Mg5In5Ga2(311) surface (space group C2/m), top layer Mg5In5Ga2, then Mg5In5Ga2 by r²SCAN -> surface energy 0.48 J/m2
Ca2CoSi (space group Fmm2) by r²SCAN+rVV10 -> layer thickness between outermost nuclei 3.69 Å, layer spacing in the crystal 7.61 Å, shortest contact between layers 4.17 Å
Ti3Ge(100) surface (space group I-4), top layer Ti, then Ge and Ti by r²SCAN -> surface energy 1.89 J/m2
Rb3Cr(OH)6(10-14) surface (space group R-3c), top layer H, then Rb0.5OH2 (out of RbO2H2), Rb0.5O (out of RbO2H2), O and RbCr by r²SCAN+U -> surface energy 0.26 J/m2